Simulation summary

S2 Se3 Te1 Zr3 in P3m1
functional: r2SCAN-L
remark: doubtful: it includes the strain energy of another functional's geometry
formation enthalpy: -1.49 eV/atom

Hf1 S2 Se4 Ti2 in P3m1
functional: r2SCAN+rVV10
electronic DOS in a window of about ±0.2 eV centered on the Fermi energy: 0.149 states/eV per atom

N2 Ni1 Si4 Sr2 Zn3 in C222
functional: PBEsol
polycrystalline P-wave velocity: 5.782 km/s
polycrystalline shear wave velocity: 3.166 km/s
Debye temperature from elastic constants: 417.4 K

Ca1 Cu2 Pt1 in R3m
functional: HSE06
calculated energy band gap: 0.00 eV

Ga8P4As3Sb in P3m1
functional: HISS+SOC
average volume per atom: 21.9 Å^3/atom

HfZrTa2Si2 in I4mm
functional: rVV10
formation enthalpy: -0.59 eV/atom

Pt2 S1 Se5 Ta1 in P3m1, at 1 GPa
functional: HSE06+D3(BJ)
electronic DOS in a window of about ±0.2 eV centered on the Fermi energy: 0.228 states/eV per atom

Ga5In3P8 in P3m1
functional: r2SCAN
average volume per atom: 22.3 Å^3/atom

As2 Br1 I1 Zn4 in I4̄, +1.6% biaxial strain in the (100) plane, other dimensions held
functional: MACE-MPA-0 (machine-learned potential)
total energy per atom referenced to zero strain: 3.526 meV atom⁻¹
average in-plane normal stress (+ tensile, − compressive): 1.248 GPa

barium hexafluoronickelate(IV) (BaNiF₆) in R3̄
functional: DD-RSH-CAM
calculated lowest direct bandgap: 7.877 eV

Cu1 Ga1 Ir1 Pd1 in F4̄3m
functional: r2SCAN
electronic DOS in a window of about ±0.2 eV centered on the Fermi energy: 0.340 states/eV per atom
⟨vF⟩: 5.830 10⁵ m/s
direction-averaged ωp: 5.384 eV
direction-averaged resistivity scaling figure of merit (ρ0λ): 13.39 10⁻¹⁶ Ω m²

post-perovskite calcium metastannate, +2% uniaxial strain along [100], other dimensions held
functional: GW (G₀W₀@PBEsol)
calculated lowest direct bandgap: 3.945 eV